Simulation summary

## baddeleyite-type HfO2, nearest-neighbor N_i–N_i pair, C_i configuration in charge state +4
PBEsol at r²SCAN's lattice results
average N–O distance over 2 neighbors for the second of the defect's two N atoms: 1.411 Å
mean N–O distance (one N of the defect pair to 2 O neighbours): 1.411 Å

## baddeleyite (ZrO2), N_i defect, C1-symmetric defect with net charge +3
r2SCAN results
average N–O bond length over 2 bonds to the defect N: 1.268 Å
total spin magnetic moment: 0 Bohr magnetons

## cubic Y2O3 (Ia-3), Ge on Y's site next to N on O's site, charge +4, C1 symmetry
r2SCAN results
average N–O bond length over 2 bonds to the defect N: 1.465 Å
total spin magnetic moment: 0 Bohr magnetons

## bixbyite In2O3 (Ia-3, cubic), nearest-neighbor v_In–N_O pair, C1-symmetric defect with net charge +2
RPBE at r²SCAN's lattice results
remark: the defect has a further local mode, which wasn't calculated
average N–O bond length over 2 bonds to the defect N: 1.271 Å